potassium hyperoxide (Immm, #71) was studied in HSE06, where its total magnetic moment per atom equals 0.00 μB per atom.

Within r2SCAN, Mo2MnSi2 (P4/mbm) is found to have a total magnetic moment per atom of 0.00 μB per atom.

Within HSE06, dilithium tungstate (I-42d, #122) is found to have a total magnetic moment per atom of 0.00 μB per atom.

Within r2SCAN, lithium indium ditelluride (I4/mcm, #140) is found to have a total magnetic moment per atom of 0.00 μB per atom.

KMg2GaF6 (R3m, #160) was studied in r2SCAN, where its total magnetic moment per atom equals 0.00 μB per atom.

Within r2SCAN, Mg7Sn2Te3 (R3m, #160) is found to have a total magnetic moment per atom of 0.00 μB per atom.

FeRuTe4 (P21/c, #14) was studied in r2SCAN, where its total magnetic moment per atom equals 0.00 μB per atom.

Within r2SCAN+rVV10, Tl2TiBr6 (P21/c, #14) is found to have a total magnetic moment per atom of 0.00 μB per atom.